1. AbA/BcB/CaC/AbA/CaC/BcB-stacked 6-layer WS2, stacking sequence read from the bottom up, capital letters denote anions: HSE06 on r2SCAN+rVV10 geometries (remark: not checked against measurements) share of the valence band maximum on layer 6 from the bottom 3 %, conduction band minimum relative to the vacuum above (at K) -3.848 eV, share of the conduction band minimum on layer 1 from the bottom 100 %, share of the conduction band minimum on layer 2 from the bottom 0.00 %, share of the conduction band minimum on layer 3 from the bottom 0.00 %, share of the conduction band minimum on layer 4 from the bottom 0.00 %